DFT results

hydroxylated monoclinic HfO2(-111), with 2.3 terminal OH and 2.3 bridging OH per nm², N atom (bonded to 2 C and Si) of intact adsorbed SiH2(NMe2)2, coverage 0.76 per nm² by r2SCAN ΔSCF on r2SCAN+rVV10 geometries (remark: not checked against measurements; a bond of the surface opens) → core-level N 1s binding-energy shift (relative to N bonded to 2 C and Si in gaseous SiH2(NMe2)2) -0.70 eV, initial-state part of the N 1s shift (relative to N bonded to 2 C and Si in gaseous SiH2(NMe2)2) 0.55 eV, final-state (screening) part of the N 1s shift (relative to N bonded to 2 C and Si in gaseous SiH2(NMe2)2) -1.25 eV
Hf0.5Zr0.5O2/SiO2 on Si(001), O atom (bonded to 1 H at 0.97 Å, 1 Si at 1.69 Å and 1 Zr at 2.21 Å; bonded to the added H; 0.6 Å into the amorphous SiO2 from the SiO2/Hf0.5Zr0.5O2 interface nearest the channel's lower face) at interstitial H (charge +1; 1.2 Å into the amorphous SiO2 from the SiO2/Hf0.5Zr0.5O2 interface nearest the channel's lower face) in a stack by r2SCAN ΔSCF on HSE06 geometries (remark: atoms' shifts narrowly missed their lab check; one small model of the interface; a final state kept from drawing electrons into an empty level) → change in the same atom's O 1s binding energy on introducing the defect 3.31 eV
dissociation step H2(a) → 2 H(a) over Ru(0001) with an adlayer of 5.9 CO per nm², 1.02 nm² cell by RPBE//rev-vdW-DF2 (remark: not checked against measurements) → reaction energy for separately adsorbed reactants and products -0.59 eV
Si3N4 on the polar planes of GaN, N atom (bonded to 1 H at 1.02 Å and 2 Si at 1.75 to 1.89 Å; 3.5 Å from the defect's centre; 1.9 Å into the amorphous Si3N4 from the interface at the N face (000-1) of GaN) at an N vacancy (charge -1; 5.3 Å into the amorphous Si3N4 from the interface at the N face (000-1) of GaN) in a stack by PBEsol ΔSCF on HSE06 geometries (remark: atoms' shifts narrowly missed their lab check; one small model of the interface) → change in the same atom's N 1s binding energy on introducing the defect -0.68 eV, N 1s initial-state shift referenced to the same atom without the defect -0.64 eV, final-state contribution to the N 1s core-level shift relative to the same atom without the defect -0.04 eV
glassy Ga2O3, O atom (bonded to 3 Ga; 3.49 Å from the defect) (the lower in shift of 2 such) at interstitial H (charge -1; as H on metal; nearest metals Ga at 1.7 Å, Ga at 1.9 Å, Ga at 2.8 Å, Ga at 3.2 Å and Ga at 3.3 Å) by r2SCAN (remark: not checked against measurements; a learned potential made the glass; usually not the lowest form at this charge; without the cell's charged background, about 0.2 eV higher per unit of positive charge; with the core hole its sign may differ) → initial-state oxygen 1s core-electron binding energy minus its mean value in the film without defects -0.61 eV, initial-state chemical shift of the O 1s XPS binding energy from the same atom's defect-free value -0.27 eV
(110)-oriented copper with 11.2 × 10¹⁴ nitrogen atoms/cm² added to its bare surface, recoil ejection of N from the surface, kick along the outward normal to the N atom, which has 4 N-Cu bonds to the surface and is outermost, 0.72 nm² cell at 0 K, one trajectory after a recoil of 6.331 eV by r2SCAN molecular dynamics → ΔPE at 82.36 fs 5.53 eV
β-Si3N4 (P63/m, no. 176), (V(N)–Ge(Si)) defect complex, charge +3, on the N site with 3 Si at 1.73 Å, atom: Si with 3 N at 1.66 Å, 2.4 Å from the defect by HSE06 ΔSCF on r2SCAN geometries (remark: such values missed their lab check; the frozen core may make Si's shifts 10 to 20% too large) → change in silicon 2p binding energy from its perfect-crystal value 2.24 eV
diffusion of the O vacancy along the Σ5 (310)[001] symmetric tilt grain boundary in rock-salt MgO, charge 0 by PBEsol (remark: the same calculation in r2SCAN missed its lab check; not relaxed in its magnetic state) → [001] migration barrier 2.65 eV, [1-30] migration barrier 2.95 eV, lowest activation energy for migration along the boundary minus that in the bulk -1.59 eV, migration barrier in the easiest direction minus the bulk's, plus the segregation energy -2.20 eV